First-principles data

At the r2SCAN level, orthorhombic Cr1 In1 Mg1 Se4 (Imma) shows a shear modulus μ of 26 GPa and a modulus of elasticity of 69 GPa.
At the r2SCAN+rVV10 level, La4Sb3O4 (Amm2) shows a shear modulus μ of 37 GPa and a modulus of elasticity of 95 GPa.